When a neutral Hg-on-Zn antisite (HgZn) (site 2 of 2) in Zn2Hg3CdTe6 in P1, No. 1 (simulation box of 24 atoms) is calculated with GGA-PBEsol, the mean radial shift ⟨Δr⟩ of the defect's first neighbours (negative if inward) is 0.136 Å and the largest displacement of a host atom is 0.169 Å.

When a neutral vacancy on the In sublattice (VIn) in AlInSb2 in P3m1, No. 156 (simulation box of 36 atoms) is calculated with GGA-PBEsol, the mean radial shift ⟨Δr⟩ of the defect's first neighbours (negative if inward) is -0.469 Å and the largest displacement of a host atom is 0.519 Å.